Compound, Case, Theory, Remark, Initial-state O 1s core-level shift (CLS) from the mean O binding energy in the defect-free film [eV]
a-InGaZnO4 at a low density of 5.53 g/cm³, "O atom (neighbours Ga at 1.85 Å (which has 4 O), Zn at 1.87 Å (3 O), Ga at 2.13 Å (5 O), In at 2.28 Å (6 O)), quenched, defect-free, sample ID 3", r2SCAN meta-GGA, not checked against measurements; a learned potential made the glass, 0.17